First-principles data

The point defect Ni(Ti) (next to 9 Pd and 5 Ti) in Ti3Pd5 (P4/mmm, tetragonal) (1 in 12) was studied in rMS-RPBEl (remark: doubtful: it includes the strain energy of another functional's geometry), where its energy of substitution equals 1.23 eV.
Within HSE06, a (100) film of Pd5Au7 (about 13 Å thick ({10-12} on the underlying hexagonal axes)) is found to have a calculated VBM–CBM gap of 0.00 eV.